First-principles data

According to MACE-MPA-0 (machine-learned potential), orthorhombic YTaGe$_{2}$ (Pmc2$_{1}$) has an elastic-constant Debye temperature T$_{D}$ of 328.2 K.
At the DFT-PBEsol level, monoclinic NiPdGe$_{2}$ (P2$_{1}$/m) (superlattice, 1/1 stacking) shows a computed energy gap of 0.00 eV.
At the DFT-r2SCAN level, cubic Pd (Fm$\bar{3}$m) (remark: doubtful) shows a near-Fermi-level density of states (DOS, window half-width ≈ 0.4 eV) of 1.618 states/eV per atom.
According to DFT (LDA), a nanosheet of BiSbTe$_{3}$ (bilayer, 180° twist, Te on top of Bi) (remark: doubtful) has a VBM depth below vacuum of 5.14 eV.
At the Stillinger-Weber (force field) level, trigonal CdZnSeTe (P3m1) shows a V/N of 28.1 Å³/atom.
According to DFT-r2SCAN, TaNbMo2S8 (Pm) (2 + 2 superlattice) has a near-Fermi-level density of states (DOS, window half-width ≈ 0.4 eV) of 0.465 states/eV per atom.
According to DFT-HSE06, a sheet of Bi2Se3 has a computed minimum direct energy gap of 1.806 eV.
At the DFT (LDA) level, a nanosheet of Ti$_{2}$Te$_{2}$P (bilayer, 0° twist, Te atop P) shows a computed energy gap of 0.00 eV.
At the DFT-PBEsol level, CuPt (P4/mmm) (1 + 1 superlattice) (remark: doubtful) shows a near-Fermi-level density of states (DOS, window half-width ≈ 0.4 eV) of 0.843 states/eV per atom.
At the PBE+D3(BJ) level, a nanosheet of TiSeTe shows an a of 3.578 Å, an average nearest-neighbor distance ⟨d$_{NN}$⟩ of 2.611 Å and a thickness d from the bottommost to the topmost atom of 3.318 Å.
At the PBEsol+D3(BJ) level, a nanosheet of InGaSe$_{2}$ (bilayer, 180° twist, Se on top of In) (remark: doubtful) shows a VBM depth below vacuum of 5.61 eV.
According to DFT-r2SCAN, trigonal HfTaZr$_{2}$Nb$_{2}$N$_{6}$ (P3m1) (superlattice, 1/1 stacking) has a ΔH$_{f}$ of -1.51 eV atom⁻¹.
At the PBE+D3(BJ) level, a sheet of NiClBr (two layers, parallel, Cl over Ni) (remark: doubtful) shows an a of 3.549 Å, an average nearest-neighbor distance ⟨d$_{NN}$⟩ of 2.445 Å, a thickness d from the bottommost to the topmost atom of 8.652 Å and a center-to-center interlayer distance of 5.923 Å.
At the WC level, rhombohedral BiFeO$_{3}$ (R3c) (remark: not the ground state) shows a near-Fermi-level density of states (DOS, window half-width ≈ 0.4 eV) of 0.617 states/eV per atom, a spin polarisation of the electronic states near the Fermi level of -59.03 % and a maximum spin magnetic moment on a single atom of 2.681 Bohr magnetons. Measurements on it find an ordered moment of 3.8 μB (for Fe, approximate).
At the BLYP level, tetragonal Cd$_{2}$MgZnO$_{4}$ (P$\bar{4}$m2) (superlattice, 1/1 stacking) shows a hole eff. mass (directional harmonic avg.) of 0.436 m_e.
According to HSE06@PBE, tetragonal Sr$_{4}$As$_{2}$O (I4/mmm) has a computed energy gap of 1.96 eV.
At the DFT-r2SCAN level, tetragonal BaSrTi$_{2}$O$_{6}$ (P4/mmm) (superlattice, 1/1 stacking) shows a mass density of 5.589 g/cm3, an average nearest-neighbor distance ⟨d$_{NN}$⟩ of 2.130 Å, an a of 3.956 Å, a unit cell dimension c of 7.909 Å, an average distance between Ba and its 12 nearest neighbours of 2.827 Å and an average distance between Sr and its 12 nearest neighbours of 2.768 Å.
At the DFT-PBEsol level, orthorhombic MgZnHgTe$_{3}$ (Imm2) shows a computed energy gap of 0.67 eV.
According to MACE-MPA-0+D3(BJ) (machine-learned potential), monoclinic Mg$_{2}$CdZnSe$_{4}$ (C2/m) has a ΔH$_{f}$ of -0.88 eV atom⁻¹.
At the vdW-DF level, tetragonal Li$_{2}$MgAg (P4/mmm) (superlattice, 1/1 stacking) (remark: doubtful: it relaxed to a cell whose proportions differ from the given one's by over 8%) shows a computed energy gap of 0.00 eV.
At the DFT-PBEsol level, TiPtSi2 (Pmn21) shows a mass density of 8.245 g/cm3, an average nearest-neighbor distance ⟨d$_{NN}$⟩ of 2.507 Å, an a of 3.546 Å, a b of 5.458 Å, a unit cell dimension c of 6.226 Å and an average distance between Si and its 8 nearest neighbours of 2.569 Å.
According to optB88-vdW, Mo₂TeSSe₂ (R3m) (superlattice with a 1 + 1 repeat) has a ΔH$_{f}$ of -0.59 eV atom⁻¹.
At the DFT-r2SCAN level, tetragonal MgCdGe$_{2}$As$_{4}$ (I$\bar{4}$) (superlattice, 1/1 stacking) shows an electron effective mass of 0.06 m_e.
According to DFT-PBE, tetragonal HfZrSiGeO$_{8}$ (I$\bar{4}$) (superlattice, 1/1 stacking) (remark: doubtful: it includes the strain energy of another functional's geometry) has a ΔH$_{f}$ of -2.78 eV atom⁻¹.
According to DFT-PBE, orthorhombic Li$_{4}$Hf$_{2}$TaV (Pmm2) (superlattice, 1/1 stacking) has a near-Fermi-level density of states (DOS, window half-width ≈ 0.4 eV) of 0.783 states/eV per atom.
At the rVV10 level, a nanosheet of BiSbSe$_{2}$Te shows a ΔH$_{f}$ of -0.15 eV atom⁻¹.
At the DFT-PBEsol level, Hf2CoP (P21/m) shows a near-Fermi-level density of states (DOS, window half-width ≈ 0.4 eV) of 0.740 states/eV per atom.
According to rev-vdW-DF2, monoclinic SnPtSe$_{2}$S$_{2}$ (P2/m) (superlattice, 4/4 stacking) has a ΔH$_{f}$ of -0.42 eV atom⁻¹.
At the r²SCAN+rVV10 level, a sheet of WS2 (two layers, parallel, S over S) shows a VBM depth below vacuum of 5.70 eV.
At the DFT-PBE level, tetragonal WSiC$_{2}$ (I$\bar{4}$2d) (remark: doubtful: it includes the strain energy of another functional's geometry) shows a ΔH$_{f}$ of 0.44 eV atom⁻¹.
According to PBE+D3(BJ), hexagonal MoTaSe$_{2}$S$_{2}$ (P$\bar{6}$m2) (superlattice, 2/2 stacking) (remark: doubtful) has a near-Fermi-level density of states (DOS, window half-width ≈ 0.4 eV) of 0.360 states/eV per atom.
According to PBE+U, tetragonal V$_{2}$TaNbO$_{8}$ (P$\bar{4}$m2) (superlattice, 1/1 stacking) has a net magnetic moment μ of 0.33 μ_B/atom.